Calculated properties

rev-vdW-DF2 run on reaction Pt(CH3)3* → Pt(CH3)2* + CH3* on Si-terminated PtSi(011) (axes b < a < c) (remark: this method puts whole depositions too far uphill; a pose with a barely broken bond is lower) finished: ΔE of reaction with adsorbates at infinite separation = -1.58 eV
LAK on r2SCAN geometries run on amorphous In2O3, In atom (bonded to 6 O; 3.98 Å from the defect) at interstitial H (charge -1; as H on metal; nearest metals In at 1.9 Å, In at 2.0 Å, In at 2.8 Å, In at 2.8 Å and In at 3.1 Å) (remark: such values missed their lab check, which had only other elements; a learned potential made the glass; usually not the lowest form at this charge; includes a lasting rearrangement of the glass) finished: nuclear quadrupole interaction constant C_Q(¹¹⁵In) = 186 MHz
LDA run on perovskite NaTaO3, (001) film at -3% biaxial strain, space group Pna21, pseudocubic axes a ≤ b, single domain at 0 K and fixed strain (remark: the same calculation in r2SCAN+rVV10 missed its lab check; the cell is polar, so this may be a frozen ferroelectric's response; the soft mode is very sensitive to the pseudopotentials) finished: smallest principal static dielectric constant ε_s,min = 48.1, intermediate principal value of the static permittivity tensor = 51.7, largest principal static dielectric constant = 202
HSE06 ΔSCF on r2SCAN geometries run on amorphous In-Ga-Zn-O (In:Ga:Zn = 4:2:3), Zn atom (with a share of the trapped electrons; neighbours O at 1.96, 2.02 and 2.04 Å; nearest metal In at 2.63 Å; 2.3 Å from the defect) at interstitial H (charge -1; as a hydroxyl; nearest metals Zn at 2.3 Å, Zn at 2.3 Å, Zn at 2.5 Å, In at 2.7 Å and In at 3.1 Å) (remark: not checked against measurements; a learned potential made the glass; it may ionize in a larger cell; metals trap two of the electrons, and in HSE06 such forms are almost never as stable as charge +1; without the cell's charged background, about 0.2 eV higher per unit of positive charge) finished: zinc 2p core-level binding energy minus its mean value in the film without defects = -0.03 eV